The neutral point defect V_Au (site 1 of 2) in PdAu3 (I4/mmm, tetragonal) (in the gold-rich limit, using a cell of 32 atoms) was studied in SevenNet-l3i5 (machine-learned potential), where its defect formation energy equals 0.8 eV. The neutral point defect V_Rb in RbLaS2 (R-3m, rhombohedral) (28-atom supercell, referenced to the pure elements) was studied in DFT-r2SCAN (remark: doubtful: it includes the strain energy of another functional's geometry), where its defect formation energy equals 4.1 eV. The neutral point defect V_As (site 6 of 8) in ordered Ga0.5Al0.5As (Cm, monoclinic) (32-atom supercell, referenced to the pure elements) was studied in DFT-PBE (remark: doubtful: it includes the strain energy of another functional's geometry), where its defect formation energy equals 3.1 eV. Within MACE-MPA-0 (machine-learned potential), the neutral point defect V_Ni in CaNi2P2 (I4/mmm, tetragonal) (25-atom supercell, referenced to the pure elements) is found to have a defect formation energy of 0.9 eV. Within DFT-r2SCAN, a neutral Ga-on-Al antisite (site 2 of 2) in GaAl2Sb3 (P3m1) (24-atom cell, from the pure elements) is found to have a defect formation energy of 0.1 eV. Within MACE-MPA-0 (machine-learned potential), the neutral point defect V_Al in ordered Ga0.5Al0.5As0.5Sb0.5 (Pmm2, orthorhombic) (32-atom supercell, referenced to the pure elements) is found to have a defect formation energy of 1.8 eV. Within DFT-r2SCAN, a neutral Se vacancy (6-fold site) in LiAsSe2 (C2/m) (32-atom cell, from the pure elements) is found to have a defect formation energy of 0.9 eV. The neutral point defect V_Te (site 3 of 4) in ordered GeS0.2Te0.8 (Cm, monoclinic) (30-atom supercell, referenced to the pure elements) was studied in rev-vdW-DF2 (remark: doubtful: it includes the strain energy of another functional's geometry), where its defect formation energy equals 2.5 eV. Within SevenNet-l3i5 (machine-learned potential), a neutral Y vacancy (site 2 of 2) in Y2ScAlO6 (R3) (40-atom cell, from the pure elements) is found to have a defect formation energy of 11.4 eV. The neutral point defect H_i in ordered Ta0.5Nb0.5Ga3 (C2/m, monoclinic) (24-atom supercell, referenced to the pure elements) was studied in MACE-MPA-0 (machine-learned potential), where its defect formation energy equals 0.6 eV. The neutral point defect V_Pt in NiAs-type PtBi (P6_3/mmc, hexagonal) (in the bismuth-rich limit, using a cell of 48 atoms) was studied in DFT-PBE (remark: doubtful: it includes the strain energy of another functional's geometry), where its defect formation energy equals -0.2 eV. Within MACE-MPA-0+D3(BJ) (machine-learned potential), the neutral point defect Bi_Ru in Bi2Ru2O7 (I4_1/amd, tetragonal) (44-atom supercell, referenced to the pure elements) is found to have a defect formation energy of 0.5 eV. Within MACE-MPA-0+D3(BJ) (machine-learned potential), the neutral point defect As_Ga (site 3 of 5) in ordered GaP0.2As0.4Sb0.4 (Cm, monoclinic) (30-atom supercell, referenced to the pure elements) is found to have a defect formation energy of 1.2 eV. The neutral point defect Zn_i in MgZn2Te3 (Pmm2, orthorhombic) (24-atom supercell, referenced to the pure elements) was studied in MACE-MPA-0 (machine-learned potential), where its defect formation energy equals 1.6 eV. Within DFT-PBE, the neutral point defect S_Se in ordered SrSe0.75S0.25 (Pm-3m, cubic) (32-atom supercell, referenced to the pure elements) is found to have a defect formation energy of -0.2 eV. Within PBE+D3(BJ), the neutral point defect Cl_i in B1 CsCl (in the cesium-rich limit, using a cell of 32 atoms) (remark: doubtful: it includes the strain energy of another functional's geometry) is found to have a defect formation energy of 5.5 eV.